When Ga6Zn2Ba (P4/mmm, tetragonal) is calculated with r2SCAN, the width of hyperbolic range is 0.26 eV and the mean interband ε2 from 800 to 2500 nm is 47.